derived from first-order quasi-harmonic phonons in HSE06 (with r2SCAN's k-mesh correction) gives zinc fluoride (ZnF2) [Pbcn] a spread of the thermal expansion among the three axes at 300 K by HSE06 of 8.0 10⁻⁶/K.